Simulation summary

According to HSE06 hybrid DFT, an O vacancy near the interface of amorphous SiO2 on amorphous InGaZnO4 (model 2) (0.5 Å into the amorphous InGaZnO4 from interface 2) (remark: one site in one model; a metastable level; the glass itself may hold the carrier; this method missed its lab check) has an E(+1/0) − EV, with EV of amorphous InGaZnO4 of 1.79 eV.